Simulation summary

Formula	System	Method	Remark	Result
an O vacancy near the interface of HfO2 on Ge(001)	0.4 Å into the amorphous HfO2 from interface 1, the upper (001) face of Ge against HfO2	TASK	one site in one model; a metastable level in HSE06; includes a wider rearrangement of the stack; the same calculation in HSE06 missed its lab check	thermodynamic charge-state transition energy (-1/-2) from the top of the germanium valence band 0.55 eV
near-interface Ge vacancy in GeO$_2$/Ge(001)	d = 3.5 Å into Ge from interface 1, 4 bonded Ge neighbours	HSE06	one site in one model; one charge is only metastable; a nearby site is lower; a lower state of another sort isn't counted; not converged with the cell's size; this method missed its lab check	thermodynamic charge-state transition energy (+1/0) from the top of the germanium valence band -0.37 eV; E$_C$ − E$_t$ (+1/0, Ge) 1.04 eV; (+1/0) charge transition level above the VBM of amorphous GeO$_2$ 3.17 eV; separation between the amorphous GeO$_2$ conduction-band edge and the +1/0 trap level, E$_C$ − E$_t$ 2.02 eV; thermodynamic charge-state transition energy (0/-1) from the top of the germanium valence band -0.06 eV; E$_C$ − E$_t$ (0/-1, Ge) 0.73 eV